Simulation summary

We ran strained cells' stresses (r2SCAN) on orthorhombic MgSiN2 in Pna21 and found that its longitudinal elastic constant c_l (input to AMSET) is 342 GPa. We ran strained cells' stresses (r2SCAN+rVV10) on hexagonal La3CuSiSe7 in P6_3 and found that its longitudinal elastic constant c_l (input to AMSET) is 101 GPa.